With r2SCAN, we obtain for Zn4Au3Pd (#51) an imaginary dielectric function ε_2 (interband only) at 3 eV of 9.5 and an imaginary dielectric function ε_2 (interband only) at 5 eV of 4.9.
Calculations on NiSbAs (Pmn21) with r2SCAN yield an imaginary dielectric function ε_2 (interband only) at 3 eV of 19 and an imaginary dielectric function ε_2 (interband only) at 5 eV of 7.8.